Calculations on the gas-phase reaction BMe2(OPh) → BMe2 + OPh with PBE0-D3(BJ) yield an initial-state B-O bond length for the ligand that is lost of 1.371 Å, a total Wiberg-Mayer bond index to the leaving ligand of 1.15, a relaxed force constant of the bond that breaks of 573 N/m, a q_Bader(LG), reactant (LG = leaving group) of -0.79 e and a De (frozen fragment geometries) of 528 kJ/mol.
With PBE0-D3(BJ), we obtain for the gas-phase reaction BMe3(OH2) → BMe3 + H2O an initial-state B-O bond length for the ligand that is lost of 1.843 Å, a total Wiberg-Mayer bond index to the leaving ligand of 0.41, a relaxed force constant of the bond that breaks of 26 N/m, a q_Bader(LG), reactant (LG = leaving group) of 0.06 e and a De (frozen fragment geometries) of 50 kJ/mol.